Calculated properties

With r²SCAN+rVV10, we obtain for the point defect Cl(i) in tetragonal SnBeAg2Te4 (I-42m) (remark: with the framework broken) a single-atom chlorine binding energy in the host of 0.24 eV.